Computed values

r2SCAN+D3(BJ) predicts that Al4GeO8 (space group No. 12) has a mean electronic relative permittivity of 3.027 and a long-wavelength refractive index (mean over directions) of 1.740.

r²SCAN predicts that BiSc4Ag2AsSe4 (space group No. 21) has a mean electronic relative permittivity of 7.275 and a long-wavelength refractive index (mean over directions) of 2.697.

GGA-PBEsol predicts that AgCs3Br4 (space group No. 221) has a mean electronic relative permittivity of 3.400, a long-wavelength refractive index (mean over directions) of 1.844 and a birefringence (extraordinary less ordinary index) of 0.000.

GGA-PBEsol gives MgIn2Se4 (space group I-4) (remark: doubtful) a mean electronic relative permittivity of 7.063 and a long-wavelength refractive index (mean over directions) of 2.658.